crystal  space group  system  method  remark  result
AgCuHgSiS4  I-4, No. 82  (001) facet, top layer Ag (out of AgCu), then 2 S, from the bulk band edges  HSE06  -  VBM depth below vacuum 5.46 eV
NaPr2IrO6  P21/c  (001) surface, ending in PrO over PrO, from the bulk band edges  r2SCAN  4f levels left out  VBM depth below vacuum 3.20 eV
ordered Mg0.75Zn0.25Te  P-43m, No. 215  Ho on the Zn site, optimal growth conditions for forming the defect  r2SCAN+rVV10 with HSE06 band edges  -  ΔHf (EF = E_VBM + Eg/2) 1.01 eV
wolframite InTaO4  -  Cl on the O site, Wyckoff site 4g, x = 0.24, y = 0.12, z = 0.6  r2SCAN with HSE06 band edges  -  number of unpaired electrons in the +1 charge state 0.00; number of unpaired electrons in the 0 charge state 1; number of unpaired electrons in the -1 charge state 0.00